When Ca6Cu2PdAu3 (Cmmm) is calculated with PBEsol, the bulk modulus is 53 GPa.
When Au4InSn2 (Pbam) is calculated with MACE-MPA-0 (machine-learned potential) (remark: doubtful: it relaxed to a cell whose proportions differ from the given one's by over 8%), the bulk modulus is 50 GPa.
When CuIr3In8 (Pm-3m) is calculated with PBEsol, the bulk modulus is 106 GPa.
We ran PBEsol on Co3Ni (Pmmn) and found that its bulk modulus is 244 GPa.